Simulation summary

RPBE run on CuGeAsS in Pca2₁, (010) face finished: adsorption energy of C by RPBE = 3.77 eV
RPBE run on Mn₃Co₃Ga₂ in R3m, (112̄0) face, slab: large finished: adsorption energy of C by RPBE = 1.182 eV, adsorption energy of CH3 by RPBE = 0.47 eV, adsorption energy of C less that of CH3 by RPBE = 0.72 eV
RPBE run on B2 CoGa in Pm-3m, (110) surface, slab: large finished: adsorption energy of C by RPBE = 2.56 eV, adsorption energy of O by RPBE = 0.31 eV, adsorption energy of C less that of O by RPBE = 2.256 eV
RPBE run on Sr₂Nb₅O₉ in P4/mmm, (001) face finished: adsorption energy of C by RPBE = 2.92 eV
RPBE run on HoThCo₄ in F4̄3m, (100) face, slab: large finished: adsorption energy of C by RPBE = 0.813 eV, adsorption energy of CH3 by RPBE = 0.53 eV, adsorption energy of C less that of CH3 by RPBE = 0.28 eV